DFT results

We ran ωB97M-V without VV10//ωB97X-D3(BJ) on gaseous Sc(NMe2)2(OH) (name: bis(dimethylamido)(hydroxo)scandium) and found that its dipole moment is 0.29 D.
We ran r²SCAN ΔSCF on r²SCAN+rVV10 geometries on a surface Al atom (bonded to 3 N, and to Cl of the adsorbate; 1.5 Å below the adsorbate-free surface's top heavy atom) beside reacted BCl3 (split into BCl2F (with F from the slab, with no bond to the surface) and Cl (on Al)) on AlN(10-10), with one F on each top Al and one H on each top N (at a coverage of 1.08/nm²) (remark: its lab check passed, but had no case like this; other products may be lower) and found that its core-level Al 2p3/2 binding-energy shift (relative to the substrate's own line) is 0.31 eV, its initial-state part of the Al 2p3/2 shift (relative to the substrate's own line) is 0.11 eV and its final-state (screening) part of the Al 2p3/2 shift (relative to the substrate's own line) is 0.20 eV.
When the reaction Sc(CH3C(O)CHC(CH2)O)* → Sc* + CH3C(O)CHC(CH2)O* on Sc/Si-terminated ScSi(010) (axes c < a < b) is calculated with harmonic transition-state theory on rev-vdW-DF2 (remark: this method missed its lab check on barriers; the saddle has no imaginary mode on a rigid slab), the log10 of the forward rate constant in s⁻¹ (200 °C) is -7.1, the log10 of the forward rate constant in s⁻¹ (300 °C) is -3.5, the log10 of the forward rate constant in s⁻¹ (400 °C) is -0.9 and the log10 of the backward rate constant in s⁻¹ (300 °C, per site at unit coverages) is 9.2.
We ran PBEsol + Kubo-Greenwood on Ni randomly substituted for Ti in TiSi₂ (#70) (Ti-site fraction 9%, overall site fraction 2.9/100, no phonons, direction-averaged) and found that its residual resistivity is 113 μΩ cm and its residual resistivity per defect concentration is 40 μΩ cm per % of sites.
When an O atom (of a hydroxyl; neighbours Zn at 2.04 Å (which has 4 O), Zn at 2.14 Å (5 O), In at 2.21 Å (6 O); H at 1.015 Å; 1.01 Å from the defect) at interstitial H (charge -1; as a hydroxyl; nearest metals Zn at 2.3 Å, Zn at 2.5 Å, Zn at 2.7 Å, In at 2.7 Å and In at 2.7 Å) in amorphous In-Zn oxide (In:Zn = 1:3) is calculated with r2SCAN meta-GGA (remark: such values missed their lab check; a learned potential made the glass; it may ionize in a larger cell; metals trap two of the electrons, and in HSE06 such forms are almost never as stable as charge +1), the quadrupole coupling C_Q of ¹⁷O is -2.92 MHz and the field-gradient asymmetry η is 0.48.
When Re-doped 2H-MoS₂ (P63/mmc) with 4.17% of Mo sites substituted (7.7×10²⁰ cm⁻³) (bulk layered compound, periodic impurities in the neutral charge state, lattice vectors from r2SCAN+rVV10 before doping, SOC off) is calculated with LAK on r²SCAN+rVV10 geometries (remark: not checked against measurements), the Fermi level above the conduction band edge (undoped host with as many electrons in rigid bands) is 0.092 eV and the density of states at the Fermi level (undoped host with as many electrons in rigid bands) is 1.4e+22 per eV per cm³.
We ran r²SCAN ΔSCF on r²SCAN+rVV10 geometries on a surface O atom (bonded to 2 Hf, and to Cl of the adsorbate; 0.2 Å below the adsorbate-free surface's top heavy atom) beside reacted ClF3 (split into ClF2 (on O) and F (on Hf)) on fluorinated monoclinic HfO2(001), with 7.6 bridging F per nm² (coverage 0.95 per nm²) (remark: its lab check passed, but had no case like this; one of several forms of this termination; the surface is metastable, as it has a lower form; other products may be lower) and found that its core-level O 1s binding energy (from the vacuum level of the adsorbate-free surface, calibrated to one measured line) is 537.01 eV, its core-level O 1s binding-energy shift (relative to the substrate's own line) is 0.58 eV, its initial-state part of the O 1s shift (relative to the substrate's own line) is 0.53 eV and its final-state (screening) part of the O 1s shift (relative to the substrate's own line) is 0.05 eV.
When single-layer AlInS₂Se with the α-In₂Se₃ structure, layer sequence S–Al–Se–In–S from the bottom (polar start, lower cation fourfold and upper cation sixfold coordinated, relaxed) is calculated with HSE06 on r²SCAN+rVV10 geometries (remark: not checked against measurements; another form is lower than the polar one), the valence band maximum relative to the vacuum above (at 0.12 of the way from Γ to M) is -7.113 eV and the conduction band minimum relative to the vacuum above (at Γ) is -5.169 eV.